Q: What does BLYP give for Ni2AuSb (Fm-3m)?
A: The DOS near E_F (about ±0.2 eV) is 0.604 states/eV per atom and the mean magnitude of the group velocity on the Fermi surface is 4.997 10⁵ m/s.

Task: estimate the PBE+U result for RuNbO4 (I-4m2).
Answer: DOS near E_F (about ±0.2 eV) 0.585 states/eV per atom

Task: estimate the r2SCAN+rVV10 result for Cs2CoAsI (Ima2).
Answer: DOS near E_F (about ±0.2 eV) 0.556 states/eV per atom

Task: estimate the DFT-PBEsol result for ordered Zr0.2Ti0.8N (I4/m).
Answer: DOS near E_F (about ±0.2 eV) 0.429 states/eV per atom